{"compound": "hexagonal TaTiN2", "space_group": "P-62m", "method": "PBEsol", "second-order elastic constant C33 [GPa]": 810.6, "second-order elastic constant C44 [GPa]": 180.7, "νH": 0.237, "polycrystalline longitudinal sound velocity [km s⁻¹]": 7.461, "S-wave velocity of the polycrystalline material [km s⁻¹]": 4.379, "elastic-constant Debye temperature TD [K]": 669.3}